When P₄Sn₃ [R3̄m, no. 166] is calculated with HSE06 hybrid DFT, the calculated fundamental gap including spin–orbit effects is 0.00 eV.

We ran r2SCAN meta-GGA on Ce₂N₄Np [Pbam, no. 55] and found that its calculated fundamental gap including spin–orbit effects is 0.00 eV.